Simulation summary

Within r2SCAN, Si: the Si(001) surface with 4 Cl and 2 Si added, structure 0bda2c is found to have an energy difference ΔE with respect to the starting configuration of -2.06 eV.

The (001) facet of monoclinic Sn4Pb5Te10 (C2/m) was studied in r2SCAN, where its E_surf equals 0.17 J m⁻².